Calculated properties

Within vdW-DF-C09, hexagonal ReMoS4 (#187) (at 6 GPa) is found to have a volume of 15.8 Å³ per atom.